Simulation summary

According to r2SCAN+rVV10//rev-vdW-DF2, the HCl(a) → Cl(a) + H(a) step on a tetragonal WSi2(112) slab with Si termination and a pre-existing N adlayer of 7.2 atoms per nm² (simulation cell of 1.24 nm² in the surface plane) (remark: not checked against measurements; the surface itself rearranges; an adsorbed state may be short-lived) has a ΔEr (each adsorbed species calculated separately) of -1.97 eV. According to BEEF-vdW on rescaled rev-vdW-DF2 geometries, outward hopping of B at the Si termination of NiSi2(111) (2.0 B atoms/nm², from the lowest-energy site at a depth of 2.58–5.16 Å to the lowest-energy site within 2.58 Å below the surface) (remark: not checked against measurements; the saddle leads to a state with a displaced host atom; not the effective barrier, as the route passes a lower minimum that would trap the atom) has a saddle-point energy relative to the initial site, ZPE not included of 0.14 eV. According to optB88-vdW//rev-vdW-DF2, AlCl3 adsorbate on Al/Cu-terminated η2-CuAl(001) slab (axes b < c < a) (remark: the same calculation in rev-vdW-DF2 missed its lab check) has an adsorption energy, with more negative values meaning stronger binding of -2.28 eV and a formation energy (reference species: Al(s), HCl(g), H2(g)) of -5.56 eV. According to HSE06 ΔSCF on r2SCAN+rVV10 geometries, an N atom (in C6H18HfN3; bonded to 2 C and Hf; one of 2 alike) of the adsorbed product of the step O-H* + Hf(NMe2)4 → O-Hf(NMe2)3* + HNMe2 on OH-terminated m-ZrO2(001) (7.5 bridging OH nm⁻²) (0.93 nm⁻² coverage) (remark: not checked against measurements; the product may have lower forms) has a N 1s ΔBE (ref.: N bound to 2 C and 1 Hf in gaseous Hf[N(CH3)2]4) of -0.67 eV. According to hybrid DFT (HSE06), Fe on Al's site in Ga3AlP4 (space group P-43m) (an ordered alloy) (remark: this method missed its lab check on levels) has a ZPL (e⁻ capture at q = 0) of 1.50 eV, an E_rel (e⁻ capture at q = 0) of 0.11 eV, a vertical emission energy for radiative electron capture by the 0 state of 1.38 eV and an emission FWHM at 300 K for electron capture in charge state 0 of 0.18 eV. At the rev-vdW-DF2 level, CH3CH2I* → CH3CHI* + H* on Ru(0001) precovered with 2.9 tmm nm⁻² (1.02 nm² cell, tmm: trimethylenemethane) (remark: this method missed its lab check on clean surfaces' barriers; further bonds break past the saddle) shows an activation energy (Ea) relative to the adsorbed reactant state of 1.36 eV, an Ea of the reverse step, with the products adsorbed apart as the reference of 1.03 eV and a saddle-point energy with respect to the gaseous reactant of 1.00 eV. At the rev-vdW-DF2//r2SCAN+rVV10 level, the reaction Si-H* + WCl5 → Si-WCl4* + HCl (ligand exchange on a hydrogen-ended surface) on hydrogen-passivated Si(100)-2×1 surface with one H bonded to each dimer Si atom (periodic cell with a 1.18 nm² cross section) (remark: not checked against measurements) shows a reactant adsorption energy (negative if bound) of -0.81 eV, an energy of the separated products relative to the separated reactants of -0.18 eV, an energy of the adsorbed products relative to the separated reactants, prior to desorption of -0.11 eV and an energy of desorption of the volatile reaction product of -0.06 eV. According to r2SCAN ΔSCF, an O atom (neighbours Ga at 1.85 Å (which has 4 O), Ga at 1.91 Å (3 O), Zn at 1.94 Å (4 O); 3.21 Å from the defect) at an O vacancy (charge 0; the missing O was bonded to 3 Ga; nearest metals Ga at 1.4 Å, Ga at 1.7 Å, Ga at 2.4 Å, Zn at 3.4 Å and Zn at 3.7 Å) in a-GaZnO (Ga:Zn = 1:2) (remark: not checked against measurements; a learned potential made the glass; includes a lasting rearrangement of the glass) has a XPS chemical shift ΔEb of the O 1s level relative to its mean in the defect-free film of 0.03 eV.